When AgCuTi4Zr6 (space group I4/mmm) is calculated with PBEsol, the ΔEf is 0.0 eV/atom. We ran TPSS on NbTaV (space group Imma) (remark: doubtful: it includes the strain energy of another functional's geometry) and found that its ΔEf is 0.1 eV/atom. When Nb2Ti2GeSi (space group P4mm) is calculated with BEEF-vdW, the ΔEf is -0.5 eV/atom. When BCK (space group P-6m2) is calculated with r²SCAN, the ΔEf is 0.1 eV/atom. When MgCd4SSe4 (space group R3m) is calculated with r2SCAN+rVV10+SOC (remark: doubtful: it includes the strain energy of another functional's geometry), the ΔEf is -0.9 eV/atom. We ran PET-OMat-S (machine-learned potential) on ordered Sn0.5Si0.5Pb (space group R3m) and found that its ΔEf is 0.3 eV/atom. When LaPd2Ti (space group P4/mmm) is calculated with MACE-MPA-0 (machine-learned potential), the ΔEf is -0.6 eV/atom. When GaLiPtZr (space group F-43m) is calculated with LDA (remark: doubtful: it includes the strain energy of another functional's geometry), the ΔEf is -0.9 eV/atom. When GaLiO6Sn2 (space group R3) is calculated with r²SCAN, the ΔEf is -2.0 eV/atom. When N6Ti2Zn3Zr (space group P31m) is calculated with PET-OMat-S+D3(BJ) (machine-learned potential), the ΔEf is -1.0 eV/atom. We ran PET-OMat-S (machine-learned potential) on Mg5Pd3Zn3Zr (space group Imm2) and found that its ΔEf is -0.4 eV/atom. When AuBO2 (space group Fmmm) is calculated with HSE06, the ΔEf is -1.4 eV/atom. We ran HSE06 on SnCd4Se5 (space group I-4) and found that its ΔEf is -0.6 eV/atom. We ran HSE06+D3(BJ) on Zn3GaAlS6 (space group R3m) and found that its ΔEf is -1.0 eV/atom. We ran r²SCAN on ZrPdSn (space group P63/mmc) and found that its ΔEf is -0.7 eV/atom. When CdPb2Se3 (space group P-3m1) is calculated with vdW-DF-C09, the ΔEf is -0.6 eV/atom. We ran MACE-MPA-0 (machine-learned potential) on W2Ni (space group I4/mcm) and found that its ΔEf is 0.1 eV/atom. We ran r²SCAN on scandium vanadate (ScVO4) (space group P2/c) and found that its ΔEf is -3.1 eV/atom. We ran r2SCAN+rVV10 on stannite Cu2HgGeS4 (space group I-42m) and found that its ΔEf is -0.4 eV/atom. We ran SCAN on CHfNNb (space group Pmma) and found that its ΔEf is -1.1 eV/atom. We ran PET-OMAD-S (machine-learned potential) on LaSc2AlN4 (space group R3m) and found that its ΔEf is -1.5 eV/atom. When calcium disulfide (CaS2) (space group Cmcm) is calculated with PBEsol, the ΔEf is -1.3 eV/atom. When CrGeN2 (space group P63/mmc) is calculated with r²SCAN, the ΔEf is 0.0 eV/atom. When AgGaP2Se6 (space group C2) is calculated with rVV10, the ΔEf is -0.2 eV/atom.